α-Al2O3 in R-3c, aluminum-site zinc complexed with an oxygen vacancy (Zn_Al–V_O), charge -1, atom: Al with 5 O at 1.80 to 2.00 Å, 2.0 Å from the defect / PBEsol ΔSCF on r2SCAN geometries (remark: such values missed their lab check, which had only other elements) / change in aluminum 2p binding energy from its perfect-crystal value: -0.59 eV